DFT results

HISS gives Cu₂Ga₂SeSTe₂ (space group C2) a direction-averaged hole mass m$_{h}$ (harmonic mean) of 0.288 m₀, an isotropic shear modulus μ (Hill approximation) of 31.63 GPa, a modulus of elasticity (Hill average) of 81.20 GPa, a highest zone-center phonon frequency of the computed cell of 328.6 cm^-1, an alloy formation enthalpy from the I212121 parent compounds CuGaSTe and CuGaSeTe of -1.268 meV/atom and a Hill-averaged Poisson ratio of 0.284.
GFN1-xTB (tight binding) gives zinc-blende beryllium selenide (space group #216) (biaxial ε$_{∥}$ = -0.8%, (110) plane) a strain energy of 1.471 meV/atom and an average in-plane stress (tensile positive) of -1.768 GPa.
MACE-MPA-0 (machine-learned potential) predicts that Ga$_{5}$N$_{4}$Sb (space group #119) (remark: doubtful: it relaxed to a cell whose proportions differ from the given one's by over 8%) has an isotropic shear modulus μ (Hill approximation) of 16.28 GPa, a modulus of elasticity (Hill average) of 45.78 GPa, a C$_{11}$ of 160.5 GPa, a C$_{12}$ of 29.54 GPa, a C$_{13}$ of 61.90 GPa and a C$_{33}$ of 104.8 GPa.
DD-r2SCANH gives BaCdTiSe$_{4}$ (barium cadmium titanium selenide) (space group #125) a calculated minimum direct band gap of 3.386 eV.
r2SCAN+rVV10 predicts that Sr$_{2}$YScNi$_{4}$Zn$_{2}$ (space group #21) has an atomic volume of 20 Å³ per atom.
rVV10 gives ordered SnS$_{1.5}$Te$_{0.5}$ (space group #164) (biaxial ε$_{∥}$ = -0.5%, (0001) plane) an atomic volume of 26 Å³ per atom.
N12 gives Fe2Pt3Ni (space group C2/m) an average DOS within approximately ±0.2 eV of the Fermi level of 0.949 states/eV per atom, a spin polarisation near the Fermi level of -53.87 % and a largest on-site spin moment of 2.829 μB.
DFT-LDA predicts that Hf$_{2}$TiS$_{2}$Se$_{4}$ (space group #12) (remark: doubtful: it includes the strain energy of another functional's geometry) has a formation energy from the elements of -1.4 eV per atom.
SOGGA11 predicts that Cs$_{2}$TeBr$_{4}$I$_{2}$ (space group #139) has a formation energy from the elements of -1.0 eV per atom.
LAK gives the Ta-Mn compound TaMn (space group #221) an average DOS within approximately ±0.2 eV of the Fermi level of 0.190 states/eV per atom and a mean Fermi velocity ⟨v$_{F}$⟩ of 6.694 10⁵ m/s.
DFT (PBEsol) gives the Pt-Cu-Al compound PtCuAl$_{2}$ (space group #187) (remark: doubtful) a mean Fermi velocity ⟨v$_{F}$⟩ of 6.783 10⁵ m/s.
r2SCAN-L gives magnesium pyrovanadate (space group #12) a direction-averaged hole mass m$_{h}$ (harmonic mean) of 2.333 m₀.
PBEsol+DMFT predicts that LiCrBr$_{4}$ (lithium chromium bromide) (space group #82) has a largest paramagnetic-state d-shell local moment at long times of 3.083 μB and a largest instantaneous d-shell moment m$_{inst}$ of 3.256 μB.
MS-B86bl predicts that Ga5As4P (space group Imm2) has a direction-averaged hole mass m$_{h}$ (harmonic mean) of 0.112 m₀.
DFT (r2SCAN) gives BaAgGa (space group P4/nmm) an atomic volume of 29 Å³ per atom.
GW (G0W0@r2SCAN) gives Cs2SF4Cl2 (space group I4/m) a calculated band gap of 4.7 eV.